Calculated properties

BaGa$_3$Cd in I4mm, #107 by GGA-PBEsol → lowest zone-centre optic mode frequency (negative when imaginary) 49.09 cm⁻¹
AuIn2 in Fm-3m by SOGGA11 → lowest zone-centre optic mode frequency (negative when imaginary) 120.8 cm⁻¹
CsNaS$_2$ in Imm2, #44 by GGA-PBEsol → lowest zone-centre optic mode frequency (negative when imaginary) 82.04 cm⁻¹, mean high-frequency relative permittivity 3.149, orientationally averaged refractive index in the long-wavelength limit 1.774
CaF2-type CoSi$_2$, +4.5% shear strain between [110] and [001] by GFN1-xTB (tight binding) → lowest zone-centre optic mode frequency (negative when imaginary) 301.2 cm⁻¹